* V2Co(110) slab (space group I4/mmm, #139), slab: large: RPBE DFT-RPBE adsorption energy E_ads of H -0.66 eV, DFT-RPBE adsorption energy E_ads of S -2.71 eV, hydrogen adsorption energy minus sulfur adsorption energy calculated with the RPBE functional 2.05 eV
* La3Pt4In7 (space group C2/m), (112) surface: RPBE DFT-RPBE adsorption energy E_ads of H -0.20 eV
* LaNi2In(001) slab (space group Pmma, #51): RPBE DFT-RPBE adsorption energy E_ads of H -0.17 eV, RPBE-calculated adsorption energy E_ads for OH -1.06 eV, RPBE adsorption energy of H relative to that of OH 0.89 eV
* Li12Ag6In (space group R-3): RPBE DFT-RPBE adsorption energy E_ads of H -0.30 eV, RPBE-calculated adsorption energy E_ads for OH -1.85 eV, RPBE adsorption energy of H relative to that of OH 1.55 eV
* Zr4FeZn3(001) slab (space group P4/mmm, #123): RPBE DFT-RPBE adsorption energy E_ads of H -0.59 eV
* orthorhombic Ti3Sn(001) slab, slab: large: RPBE DFT-RPBE adsorption energy E_ads of H -1.13 eV
* ε-Cu15Si4(111) slab: RPBE DFT-RPBE adsorption energy E_ads of H -0.322 eV
* Nb2S(001) slab (space group C2/m, #12), slab: large: RPBE DFT-RPBE adsorption energy E_ads of H -0.12 eV